Computed values

r2SCAN+rVV10//rev-vdW-DF2 gives the reaction Rh(CH2CHCH2)(CO)2* → Rh(CO)2* + CH2CHCH2* on Si-terminated MnP-type RhSi(011) (axes b < a < c) precovered with 12.6 H per nm² (1.58 nm² cell) (remark: the same calculation in rev-vdW-DF2 missed its lab check on clean surfaces' barriers; the surface itself rearranges; the layer rearranges into a higher form than its reference, and a lower one may exist; only an estimate, as no saddle converged) an energy of the transition state relative to the gas-phase reactant of -1.24 eV and an energy of the transition state less that on the clean surface, both relative to the gas of 1.75 eV.

rev-vdW-DF2 gives the reaction Rh(EtCp)(cod)* + O* → Rh(cod)* + cyclo[C(CH2CH3)CH(O)CHCHCH]* on Rh(100) (cod: 1,5-cyclooctadiene) (remark: this method missed its lab check; an adsorbed state has a lower form, perhaps behind a barrier; only an estimate, as no saddle converged) an activation barrier from the separately adsorbed reactants of 0.71 eV.

PBEsol on HSE06 geometries gives the Mg$_\text{Ga}$–Sn$_\text{Ga}$ center in β-Ga$_2$O$_3$ [C2/m] (charge +1, spin 1/2, on the Ga site with 6 O at a mean 2.00 Å and the Ga site with 6 O at a mean 2.00 Å, about C1 symmetry, nucleus: Ga with 4 O at 1.81 to 1.92 Å, 1.92 Å from the atom with the most spin) a quadrupole coupling eQVzz/h of ⁶⁹Ga of 25.5 MHz and a net spin on the atom (in its Voronoi cell) of -0.003 electrons.

r2SCAN+rVV10 on r2SCAN geometries gives Sn_i in amorphous ZrO$_2$ (Fermi level at mid-gap) (remark: not checked against measurements; a learned potential made the glass) a most stable charge state of 4 e.

r²SCAN gives Y–Gd co-doped polar o-phase ZrO$_2$ (Pca2_1) with Y on 3.12% and Gd on 3.12% of cation sites, compensated by vacancies on 1.56% of O sites (stress-free, one quasi-random Zr30YGdO63 cell, lowest unconstrained path found for polarization reversal in 32 formula units) (remark: not checked against measurements) a switching barrier of 28.5 meV per formula unit.

r2SCAN+rVV10 predicts that the reaction O-La(iPrCp)2* + H2O + H2O → O-La(iPrCp)(OH)* + iPrCpH + H2O (co-reactant's ligand exchange; following O-H* + La(iPrCp)3 → O-La(iPrCp)2* + iPrCpH; the grafted La is bonded to two O and two OH of the surface) on α-cristobalite SiO2(101) with 4.9 single silanols per nm² (1.63 nm² cell) has a H-O distance at the transition state (a bond that the reaction forms) of 1.51 Å, a H-C distance at the transition state (a bond that the reaction forms) of 1.32 Å, a La-O distance at the transition state (a bond that the reaction forms) of 2.54 Å, a O-H distance at the transition state (a bond that the reaction breaks, shorter of two) of 1.04 Å, a O-H distance at the transition state (a bond that the reaction breaks, longer of two) of 1.38 Å and a La-C distance at the transition state (a bond that the reaction breaks, shortest of 5) of 3.03 Å.

HSE06 ΔSCF on r2SCAN+rVV10 geometries predicts that an O atom (in C3H7O; bonded to C, and to Hf of the surface) of the adsorbed product of the step Ti(OiPr)4 → Ti(OiPr)3* + OiPr* on clean monoclinic HfO$_2$($\bar{1}$11) surface (coverage 0.76 per nm²) (remark: not checked against measurements; the product may have lower forms) has a core-level O 1s binding-energy shift (relative to O bonded to C and Ti in gaseous Ti(OiPr)4) of -1.03 eV.

BEEF-vdW on rev-vdW-DF2 geometries predicts that an ordered monolayer of the amine C10H6F17N (R-NH2 → RNH2*, R = 1H,1H,2H,2H-perfluorodecyl) on bare (10$\bar{1}$0)-oriented GaN surface (2.43 molecules per nm², 2 per cell) (remark: this kind of calculation missed its lab check; such changes were mostly too negative; protons moved, so the layer isn't quite the equation's product) has a change in work function on coating (the step in the vacuum level, with no band bending) of 0.20 eV.

r²SCAN predicts that Sn_Zn point defect close to the interface of amorphous Al$_2$O$_3$ on amorphous InGaZn$_4$O$_7$ (2.7 Å into the amorphous InGaZn4O7 from interface 2, at a site bonded to 4 O) (remark: one site in one model; shallow levels aren't counted) has a stable charge across the gap of amorphous InGaZn4O7 of 2 e.

r2SCAN+rVV10 predicts that the reaction SiH4 → SiH3* + H* (dissociative adsorption) on bare α-Al2O3(0001) (1.37 nm² cell) (remark: not checked against measurements) has an adsorption energy before reaction (negative if bound) of -0.56 eV and a reaction energy (from the separated reactants to the product, at the best site found) of -1.11 eV.

harmonic transition-state theory on r2SCAN+rVV10//rev-vdW-DF2 predicts that the reaction Co(tmeda)Cl2* → Co(tmeda)Cl* + Cl* on Si-terminated CoSi2(111) precovered with 8.1 H per nm² (1.49 nm² cell, tmeda: tetramethylethylenediamine) (remark: the same calculation in rev-vdW-DF2 missed its lab check on clean surfaces' barriers; the layer has a lower arrangement that the search missed; the barrier may be far too high, as the path may not begin at the reactant's lowest pose; the barrier may be far too high, as the top wasn't joined to the reactant; no saddle, as the path falls straight to the products; may be too fast, as any rise to the separated fragments isn't counted) has a log10 of the reaction probability per collision from the gas (300 °C, if the layer doesn't block it) of 0.0.

HSE06 predicts that a Si dangling bond (backed by three Si, a centre of the Pb family) near the interface of SiO2 on Si(110) (0.9 Å into the Si from interface 1, total charge 0, reaction: Si• + H2 → Si-H + H) (remark: one path at one site in one model; this method missed its lab check) has a reaction energy from separated reactants to separated products of 1.09 eV.